Simulation summary

| Crystal | Space group | System | Method | Electron work function [eV] |
|---|---|---|---|---|
| AlCu | P4/mmm, no. 123 | (110)-oriented surface, 11.8 Å thick film | DFT (LDA) | 4.67 |
| CoCuAl | I4mm, no. 107 | (110)-oriented surface, 4.0 Å thick film | DFT-PBEsol | 4.55 |
| TaAs | - | slab model of the (100) surface, ~9 Å thick, outermost As replaced by Si | DFT-PBE | 4.62 |
| LiCu₂Cd | P6₃/mmc, no. 194 | (101̄0)-oriented surface, 11.0 Å thick film | DFT-PBEsol | 4.18 |